α-cristobalite SiO2(101) with 4.9 single silanols per nm², C atom (in C8H12Ir; bonded to 2 H and 2 C; one of 4 alike) of the adsorbed product of the step O-H* + Ir(EtCp)(cod) → O-Ir(cod)* + EtCpH (cod = 1,5-cyclooctadiene), coverage 0.61 per nm² / HSE06 ΔSCF on r2SCAN+rVV10 geometries (remark: its lab check passed, but had no case like this; the product may have lower forms) / carbon 1s ionisation energy referred to the adsorbate-free surface's vacuum level after calibration against a single measured line 290.24 eV